Simulation summary

compound & symmetry & theory & formation energy [eV per atom] \\
\hline
tetragonal Al₂YLaO₆ & P4/mmm, tetragonal & DFT (PBE) & -3.2 \\
CdScAlTe4 & I-4 & DFT (PBE) & -0.6 \\
orthorhombic AlAuTeSe & Pmm2, orthorhombic & PET-OMat-S+D3(BJ) (machine-learned potential) & -0.2 \\
ScGaAl2As4 & P4/mmm & SevenNet-0 (machine-learned potential) & -0.5 \\